Simulation summary

Compound & Symmetry & Case & Functional & Remark & Result \\
\hline
Ti2AlN & P63/mmc & H bound to the Ti vacancy, H next to 1 Al and 2 Ti & r2SCAN & - & lowest of the three local vibrational mode energies of H (host atoms fixed) 112 meV; H vibrational energy ħω (middle of three modes, frozen host lattice) 159 meV; highest H vibrational frequency ħω in the rigid-lattice approximation 186 meV \\
HfZrO4 & Pc & interstitial N, polar orthorhombic phase, Hf and Zr in alternate (001) planes, charge -2, spin 1/2, about C1 symmetry, nucleus: Hf with 8 O at 2.06 to 2.34 Å, 4.07 Å from the atom with the most spin & DD-PBE0 on HSE06 geometries & this charge is never the stable one; the isotropic part lacks core polarization & ¹⁷⁷Hf isotropic hyperfine parameter a_iso 30.7 MHz; ¹⁷⁷Hf anisotropic hyperfine parameter b (A∥ = a + 2b) 3.99 MHz \\
amorphous indium gallium zinc oxide with an atomic ratio of In:Ga:Zn = 1:3:2 & - & O atom (bonded to 3 In and 1 Zn; 3.16 Å from the defect) at an O vacancy (charge 0; the missing O was bonded to 1 In, 1 Ga and 1 Zn; nearest metals Ga at 1.4 Å, Zn at 1.6 Å, In at 2.4 Å, Ga at 3.1 Å and In at 3.4 Å) & r2SCAN & such values missed their lab check; a learned potential made the glass & C_Q(¹⁷O) 2.78 MHz; asymmetry parameter of the nuclear quadrupole interaction 0.40 \\
cubic GaP & - & B atom occupying a P lattice site, charge -2 & HSE06 & - & isotropic on-site force constant of B 15.2 eV/Å² \\
gas-phase addition pathway from WOF4 + SiH2Cl2 to W(SiH2ClO)ClF4 & - & - & transition-state theory with Eckart tunneling on ωB97M-V//ωB97X-D3(BJ) & not checked against measurements; may be far slower at low pressure & log10 k at 100 °C (high-pressure limit, k in cm³ molecule⁻¹ s⁻¹) -26.2; log10 k at 200 °C (high-pressure limit, k in cm³ molecule⁻¹ s⁻¹) -23.8; log10 k at 300 °C (high-pressure limit, k in cm³ molecule⁻¹ s⁻¹) -22.2; log10 k at 400 °C (high-pressure limit, k in cm³ molecule⁻¹ s⁻¹) -21.1 \\
Ru & P63/mmc & Cl at an interstitial site, under 1 bar of Cl2, if no compound forms & PBEsol on rescaled r²SCAN geometries & not checked against measurements; the small cell strains the interstitial, raising its energy & log₁₀ c_eq (dissolved Cl atoms per host atom, T = 100 °C) -95.2; log₁₀ c_eq (dissolved Cl atoms per host atom, T = 400 °C) -55.1; log₁₀ c_eq (dissolved Cl atoms per host atom, T = 800 °C) -36.4 \\
amorphous InGaZnO4 (a-InGaZnO4) & - & O atom (neighbours Ga at 1.86 Å (which has 5 O), Ga at 1.88 Å (5 O), Zn at 1.89 Å (4 O); 2.9 Å from the defect) at an O vacancy holding one H (charge -1; as H on metal; the missing O was bonded to 1 In, 2 Ga and 1 Zn; nearest metals Zn at 1.8 Å, Ga at 2.2 Å, Ga at 2.4 Å, In at 2.5 Å and Ga at 2.9 Å) & r2SCAN & such values missed their lab check; a learned potential made the glass; it may ionize in a larger cell; metals trap two of the electrons, and in HSE06 such forms are almost never as stable as charge +1; includes a lasting rearrangement of the glass & C_Q(¹⁷O) 3.95 MHz; asymmetry parameter of the nuclear quadrupole interaction 0.31 \\
decomposition of surface-bound CH2C(CH)CH2 to surface-bound CH2CCH2 and CH on silicon-terminated tetragonal WSi2(112) & - & - & harmonic transition-state theory on RPBE//rev-vdW-DF2 & the surface itself rearranges; the barrier may be too low, as DFT didn't follow the whole path & log₁₀(k_−1/s⁻¹), reverse step, per site with θ = 1 for each reacting adsorbate, T = 300 °C -0.4 \\
amorphous indium gallium zinc oxide with an atomic ratio of In:Ga:Zn = 3:1:1 & - & O atom (neighbours Ga at 1.88 Å (which has 4 O), In at 2.13 Å (5 O), In at 2.20 Å (5 O), In at 2.59 Å (4 O); 2.74 Å from the defect) at an O vacancy (charge 0; the missing O was bonded to 2 In and 1 Zn; nearest metals In at 2.0 Å, Zn at 2.1 Å, In at 2.6 Å, In at 2.7 Å and Ga at 3.4 Å) & HSE06 ΔSCF on r²SCAN geometries & not checked against measurements; a learned potential made the glass; it may ionize in a larger cell & ΔBE(O 1s) relative to the O mean in the defect-free film 0.78 eV \\
Rh self-diffusion along the Σ7 (321)[-111] symmetric tilt grain boundary in fcc Rh & - & - & r2SCAN & this method missed its lab check & activation energy for Rh vacancy migration along [-111] 0.52 eV; activation energy for Rh vacancy migration along [1-45] 0.85 eV; diffusion barrier of the Rh self-interstitial along [-111] 0.86 eV; diffusion barrier of the Rh self-interstitial along [1-45] 1.20 eV \\
a free-standing (101) film of 6 cation layers cut from tetragonal (P42/nmc) HfO2 & - & indexed on a 3.6 × 3.6 × 5.2 Å cell, bare, doped with 2 N for O and 1 O vacancy per 45 Å² cell, dopants in the outermost cation layer & r²SCAN on r²SCAN+rVV10 geometries & the same calculation in r2SCAN+rVV10 missed its lab check; the doped film is only metastable; the doped film is only metastable with the dopants in the middle & E_seg relative to the film center (negative favors segregation) -0.321 eV per N \\
Si3Ge (P-4m2) with Te on 4.17% of the Si sites (1.5×10²¹ cm⁻³) & - & ordered alloy, periodic array of neutral dopants, site beside 2 Si and 2 Ge, at the undoped r2SCAN lattice, site symmetry mm2, no spin-orbit coupling & HSE06 on r²SCAN geometries & this method missed its lab check; another form is close in energy, and other methods may prefer it & calculated E_g(doped) − E_g(undoped), taken between host-like band edges -0.010 eV \\
F_O defect in a-Ga-Zn-O (Ga/Zn = 5/1) & - & at an O site originally bonded to Ga at 1.84 Å, Ga at 1.92 Å, Ga at 1.96 Å & HSE06 & a learned potential made the glass; not checked against measurements; one site in one model & reaction energy ΔE for V_O (charge 0) + ½F2 → filled site (charge +1) with E_F at the conduction band minimum (negative if favourable) -4.29 eV; reaction energy ΔE for V_O (charge +2) + ½F2 → filled site (charge +1) with E_F at the conduction band minimum (negative if favourable) -4.58 eV \\
gas-phase dissociative ionization e⁻ + TiF4(NCMe) → TiF3(NCMe) + F⁺ + 2 e⁻ & - & NCMe: acetonitrile & r²SCAN-D4//ωB97X-D3(BJ) & not checked against measurements & thermochemical reaction threshold ΔE(0 K) 23.23 eV \\
a-Al2O3 with a surface OH coverage of 7.2 per nm² & - & reaction BuPO3H2 → O2P(OH)Bu* + H* (by O-H scission; BuPO3H2 = butylphosphonic acid), 1.11 nm² cell & optB88-vdW//r²SCAN+rVV10 & not checked against measurements; one patch of a glass that a learned potential made; other bonds change too; the slab has a lower form & energy of the adsorbed products relative to the separated reactants, with surface annealing -2.31 eV \\
Rh2Si & Pnma & (012) surface, outer planes as cut: Rh/Rh/Si/Si at depths of 0.0/0.1/0.3/0.5 Å, axes: 5.5 × 3.9 × 7.4 Å & r²SCAN+rVV10//rev-vdW-DF2 & not checked against measurements & surface formation energy 2.60 J/m² \\
gas-phase reaction RhCp(vtms)(CO) → RhCp(vtms) + CO & - & vtms: vinyltrimethylsilane & PBE0-D3(BJ) & - & d(Rh-C) to the leaving ligand in the reactant 1.821 angstrom; Σ(Wiberg-Mayer bond orders) to the leaving ligand 1.09; relaxed bond stiffness (inverse compliance) of the bond being cleaved 347 N/m; Bader fragment charge of the leaving ligand before dissociation -0.16 e; non-ZPE-corrected dissociation energy to fragments in their unrelaxed geometries 255 kJ/mol \\
nitrided SiO2 on Si(001) & - & Si dangling bond (backed by three Si, a centre of the Pb family) (charge -1; 1.0 Å into the Si from the interface; nearest its centre are Si at 0.0 Å, Si at 2.3 Å and Si at 2.4 Å) in a stack & PBEsol on HSE06 geometries & atoms' shifts narrowly missed their lab check; one small model of the interface & change in initial-state N 1s binding energy caused by the defect at one atom 3.2 Å from its centre -0.58 eV; change in initial-state O 1s binding energy caused by the defect at one atom 3.5 Å from its centre -0.50 eV; change in initial-state N 1s binding energy caused by the defect at one atom 3.5 Å from its centre -0.44 eV; defect-induced Si 2p BE shift without final-state effects (mean of 2 atoms 3.6 Å from the defect center) -0.36 eV; change in initial-state Si 2p binding energy caused by the defect at one atom 3.7 Å from its centre -0.36 eV; change in initial-state N 1s binding energy caused by the defect at one atom 3.7 Å from its centre -0.47 eV \\
the reaction Ir(C2H4)2(Cp)* + O* → Ir(cyclo[CCHCHCHCH])(C2H4)2* + OH* on Ir(211) & - & - & r²SCAN+rVV10//rev-vdW-DF2 & the same calculation in rev-vdW-DF2 missed its lab check & activation barrier from reactants adsorbed at infinite separation 1.16 eV \\
adsorbed SiH2Cl2 on β-Ga2O3(010) after fluorination to 2.9 terminal plus 8.7 bridging F per nm² & - & coverage 0.73 per nm², intact & r²SCAN+rVV10 & not checked against measurements; the surface is metastable, as it has a lower form; at best metastable, as a reacted form is lower in r2SCAN+rVV10 & electronic adsorption energy ΔE_ads, exothermic negative -0.90 eV \\
gaseous RuO2H2 & - & name: dihydridodioxoruthenium & binary-encounter-Bethe (BEB) theory on Hartree-Fock orbitals with an ωB97M-V threshold & not checked against measurements; its ionization threshold is unsure; Hartree-Fock's electronic state may differ from DFT's & electron-impact ionization rate constant (Maxwellian EEDF, T_e = 2 eV) 6.2e-17 m³/s; electron-impact ionization rate constant (Maxwellian EEDF, T_e = 3 eV) 7.1e-16 m³/s; electron-impact ionization rate constant (Maxwellian EEDF, T_e = 5 eV) 6.2e-15 m³/s; electron-impact ionization rate constant (Maxwellian EEDF, T_e = 10 eV) 4e-14 m³/s \\
single Au atom on suspended pristine single-layer 1H-MoS2, 6% biaxial tension applied & - & - & RPBE on r²SCAN+rVV10 geometries & not checked against measurements & penetration barrier through the sheet from the landing site 2.41 eV \\
gaseous SiCl(NH2)3 & - & name: triaminochlorosilane & binary-encounter-Bethe (BEB) theory on Hartree-Fock orbitals with an ωB97M-V threshold & not checked against measurements & electron-impact total ionization cross section (TICS) at 70 eV 13.3 Å²; electron-impact total ionization cross section (TICS) at 100 eV 13.0 Å²; electron-impact total ionization cross section (TICS) at 200 eV 10.4 Å²; electron-impact total ionization cross section (TICS) at 500 eV 6.08 Å²; electron-impact total ionization cross section (TICS) at 1000 eV 3.68 Å² \\
β-Si3N4(0001) with surface group densities of 6.0 nm⁻² (OH) and 6.0 nm⁻² (NH) & - & reaction N-H* + Mo(NMe2)4 → N-Mo(NMe2)3* + HNMe2 (Mo(NMe2)4 = tetrakis(dimethylamido)molybdenum), 1.50 nm² cell, gas at 10 Pa & transition-state theory on optB88-vdW//r²SCAN+rVV10 & r2SCAN+rVV10 missed its lab check on sticking probabilities; a higher saddle may lie on the way; a structure isn't fully relaxed; an unconfirmed saddle; its electronic state is in doubt; other bonds change too; the product isn't quite the equation's; the slab has a lower form; with estimated vibrations & log10(r_net / s⁻¹) per site at 150 °C, competing reactions neglected -6.7; log10(r_net / s⁻¹) per site at 250 °C, competing reactions neglected -6.2; log10(r_net / s⁻¹) per site at 350 °C, competing reactions neglected -5.8; log10(r_net / s⁻¹) per site at 450 °C, competing reactions neglected -5.5 \\
a-InGaO (In:Ga = 1:1) & - & O atom (bonded to 2 In and 2 Ga; 3.72 Å from the defect) at interstitial H (charge +1; as a hydroxyl; nearest metals Ga at 2.4 Å, In at 2.6 Å, Ga at 2.9 Å, In at 3.0 Å and In at 3.2 Å) & LAK on r²SCAN geometries & such values missed their lab check; a learned potential made the glass; the sign means little, as η is near 1 & C_Q(¹⁷O) -2.63 MHz \\
amorphous In-Ga oxide (In:Ga = 1:5) & - & Ga atom (bonded to 4 O at 1.81 to 1.89 Å), defect-free, quenched sample 1 & LAK on r²SCAN geometries & such values missed their lab check; a learned potential made the glass & NQCC C_Q for Ga-71 23.6 MHz \\
amorphous In-Ga oxide (In:Ga = 3:1) & - & In atom (bonded to 5 O and 1 H; to 6 O without the defect; 1.95 Å from the defect) at an O vacancy holding two H (charge 0; as two H on metals; the missing O was bonded to 2 In and 2 Ga; nearest metals Ga at 2.1 Å, In at 2.1 Å, Ga at 2.2 Å, In at 2.5 Å and Ga at 3.3 Å) & r2SCAN & not checked against measurements; a learned potential made the glass; with the core hole its sign may differ & initial-state In 1s core-level shift (CLS) from the mean In binding energy in the defect-free film 0.12 eV; defect-induced initial-state shift in the In 1s binding energy of the same atom 0.26 eV \\
TiBr2 adsorbed on C49 TiSi2(021) with Si termination (a < c < b setting) & - & - & r²SCAN+rVV10//rev-vdW-DF2 & the same calculation in rev-vdW-DF2 missed its lab check & E_form (ref. Ti(s), HBr(g), H2(g)) -4.27 eV \\
the gas-phase ligand exchange Nb(N(CH3)2)5 + AlH3 → NbH(N(CH3)2)4 + AlH2(N(CH3)2) & - & - & PW6B95-D3(BJ)//ωB97X-D3(BJ) & not checked against measurements & ΔH of reaction at 298 K -33.5 kJ/mol \\
amorphous indium gallium zinc oxide with an atomic ratio of In:Ga:Zn = 3:1:2 & - & Ga atom (bonded to 5 O at 1.87 to 2.11 Å), defect-free, quenched sample 1 & LAK on r²SCAN geometries & such values missed their lab check; a learned potential made the glass & NQCC C_Q for Ga-71 -14.9 MHz \\
La-doped anatase TiO2 with 2 La substituting for Ti and 1 oxygen vacancy per 16 formula units & - & lowest arrangement found, stress-free & LDA & the same calculation in r2SCAN+rVV10 missed its lab check; the rutile cell is partly reconstructed; the rutile cell can't hold a distortion that may lower it; the anatase cell is partly reconstructed; these methods wrongly put other TiO2 phases below rutile & energy difference ΔE relative to the rutile structure -59.5 meV per formula unit \\
a-SiO2 with a surface OH coverage of 4.1 per nm² & - & reaction O-H* + Ru(acac)2(CO)2 → O-Ru(acac)(CO)2* + Hacac (Ru(acac)2(CO)2 = bis(acetylacetonato)dicarbonylruthenium), 1.45 nm² cell & r²SCAN+rVV10 & not checked against measurements; one patch of a glass that a learned potential made; the slab has a lower form & final-state energy with products adsorbed, relative to reactants at infinite separation -0.94 eV; ΔE_rxn (separated reactants → separated products) 1.05 eV; overall reaction energy, separated reactants to separated products (annealed surface) 0.81 eV; E_des of the gaseous product 2.00 eV \\